Simulation summary

| Formula | Space group | Case | Method | Remark | Result | lab value |
|---|---|---|---|---|---|---|
| chalcopyrite silver aluminum telluride | - | - | PBEsol | - | unit-cell edge length a 6.284 Å; lattice constant c 12.12 Å; crystal density 5.414 g cm⁻³; average distance from each atom to its closest neighbor 2.662 Å; average distance from Al to its 4 nearest neighbors 2.634 Å | a = 6.3, c = 11.84 Å (chalcopyrite, 298 K) |
| In2GaPAs2 | Pm | neutral In-on-Ga antisite (next to 3 As and 1 P), 24-atom cell, from the pure elements | LDA | doubtful: it includes the strain energy of another functional's geometry | ΔE_f 0.0 eV | - |
| tantala | No. 59 | Sn dopant on a Ta site, x_Sn = 12.5% | r²SCAN | doubtful: the moment doesn't fit the electron count, so bands are partly filled on this k-mesh | total magnetic moment per cell 0.750 Bohr magnetons; max. atomic spin moment m_s 0.102 Bohr magnetons | - |
| Ag2 Cu1 Li1 Se4 Zr1 | No. 111 | - | SevenNet-0 (machine-learned potential) | - | ΔH_f -0.7 eV/atom | - |
| Sr2NiCu3Si2 (strontium nickel copper silicide) | No. 156 | - | r²SCAN | - | unit-cell edge length a 4.094 Å; lattice constant c 10.58 Å; crystal density 5.196 g cm⁻³; average distance from each atom to its closest neighbor 2.534 Å; minimum atomic pair distance r_min 2.375 Å | - |
| Cu4Te2S | P21/m | neutral Cu vacancy (site 2 of 3), 28-atom cell | r2SCAN+SOC | - | density of electronic states g(E) within roughly 0.4 eV on either side of the Fermi level 0.488 states/eV per atom | - |
| Ag1 Ge1 In1 S4 | No. 82 | - | HSE06 | - | calculated maximum bandgap in the neighbourhood of the Fermi energy 2.705 eV; calculated HOMO-LUMO gap 2.705 eV | - |
| As2 In4 N1 P1 | No. 25 | Sb dopant on a P site, site fraction 1/4 | r2SCANh | - | calculated HOMO-LUMO gap 0.000 eV | - |